According to r²SCAN, a neutral vacancy on the fluorine sublattice (site 1 of 2) in tetragonal Cd₄OF₆ [P4₂/nmc] (44-atom cell, from the pure elements) has a formation energy E_f of 4.62 eV. According to AM05, a neutral interstitial oxygen atom in triclinic InAl₅As₆ [P1] (36-atom cell, from the pure elements) (remark: doubtful: it includes the strain energy of another functional's geometry) has a formation energy E_f of -1.26 eV. According to GGA-PBEsol, a neutral N interstitial in SrMg8Zn4 [I4/mmm] (52-atom cell, from the pure elements) has a formation energy E_f of -1.44 eV. At the MACE-MPA-0 (machine-learned potential) level, a neutral Pd vacancy (site 5 of 5) in Pd12In3Sb [P4/mmm] (32-atom cell, from the pure elements) shows a formation energy E_f of 0.92 eV. At the rVV10 level, a neutral Ta-on-W antisite in TaWS4 [Pmmn] (24-atom cell, from the pure elements) shows a formation energy E_f of -0.72 eV. At the LDA level, a neutral vacancy on the silicon sublattice in orthorhombic Ba₂Au₃Si [Pmm2] (24-atom cell, from the pure elements) (remark: doubtful: it includes the strain energy of another functional's geometry) shows a formation energy E_f of 1.39 eV. At the r²SCAN level, a neutral silicon-on-ruthenium antisite in tetragonal SrRuSi₃ [I4mm] (25-atom cell, from the pure elements) shows a formation energy E_f of 1.11 eV. At the GGA-PBEsol level, a neutral vacancy on the tungsten sublattice (site 1 of 5) in monoclinic W₅MoIr₅Cu [Pm] (24-atom cell, from the pure elements) shows a formation energy E_f of 3.40 eV. At the HSE level, a neutral vacancy on the nitrogen sublattice in trigonal Mg₃MnN₃ [P3̄] (42-atom cell, from the pure elements) (remark: doubtful: it includes the strain energy of another functional's geometry) shows a formation energy E_f of 2.90 eV. At the r²SCAN level, a neutral vacancy on the zinc sublattice (site 3 of 3) in monoclinic Be₂HgZn₃Te₆ [Cm] (36-atom cell, from the pure elements) shows a formation energy E_f of 2.33 eV. At the GGA-PBEsol level, a neutral vacancy on the bromine sublattice (site 1 of 2) in tetragonal ordered AgBr₀.₇₅I₀.₂₅ [I4̄2m] (32-atom cell, from the pure elements) shows a formation energy E_f of 2.50 eV. According to OFR2, neutral interstitial silver in tetragonal Au₄Ag [I4/mmm] (25-atom cell, Ag-rich) (remark: doubtful: it includes the strain energy of another functional's geometry) has a formation energy E_f of 2.77 eV. At the r²SCAN level, neutral interstitial fluorine in trigonal Cs₂TcF₆ [P3̄m1] (27-atom cell, from the pure elements) shows a formation energy E_f of -2.24 eV. At the GGA-PBEsol level, a neutral vacancy on the silver sublattice (site 1 of 2) in monoclinic PtNi₂Ag₃O₆ [C2/m] (36-atom cell, from the pure elements) shows a formation energy E_f of 0.40 eV. According to HSE, a neutral vacancy on the indium sublattice (site 2 of 7) in monoclinic In₇GaAs₆Sb₂ [Pm] (32-atom cell, from the pure elements) (remark: doubtful: it includes the strain energy of another functional's geometry) has a formation energy E_f of 3.35 eV. According to BEEF-vdW, a neutral zirconium-on-tantalum antisite (site 2 of 2) in monoclinic HfZr₃Ta₂N₆ [Cm] (36-atom cell, from the pure elements) (remark: doubtful: it includes the strain energy of another functional's geometry) has a formation energy E_f of -1.28 eV. According to r²SCAN, a neutral vacancy on the nitrogen sublattice in rhombohedral KCdN₃O₆ [R3] (33-atom cell, from the pure elements) has a formation energy E_f of 1.32 eV. According to rVV10, a neutral indium-on-gallium antisite (site 2 of 3) in trigonal In₃Ga₃Se₅Te [P3m1] (48-atom cell, from the pure elements) has a formation energy E_f of 0.11 eV. At the OFR2 level, a neutral Y-on-Sn antisite (12-fold site) in Y2Sn3Sb [I41/amd] (24-atom cell, from the pure elements) (remark: doubtful: it includes the strain energy of another functional's geometry) shows a formation energy E_f of 1.06 eV. According to TM, a neutral vacancy on the carbon sublattice in tetragonal Ba₂IrAgC [P4/mmm] (30-atom cell, from the pure elements) (remark: doubtful: it includes the strain energy of another functional's geometry) has a formation energy E_f of 1.03 eV. According to r²SCAN, a neutral vacancy on the titanium sublattice in tetragonal TiMnRh₂ [P4/mmm] (32-atom cell, from the pure elements) has a formation energy E_f of 3.49 eV. At the mBEEF level, a neutral interstitial xenon atom in hexagonal Y₈Te [P6̄2m] (27-atom cell, Y-rich) (remark: doubtful: it includes the strain energy of another functional's geometry) shows a formation energy E_f of 4.86 eV. According to GGA-PBEsol, a neutral vacancy on the hafnium sublattice in trigonal Hf₃RhCo₂Al₃ [P31m] (27-atom cell, from the pure elements) has a formation energy E_f of 3.63 eV. At the GGA-PBEsol level, a neutral vacancy on the ruthenium sublattice in tetragonal Mn₂RuZnN [P4/mmm] (40-atom cell, from the pure elements) shows a formation energy E_f of 0.58 eV.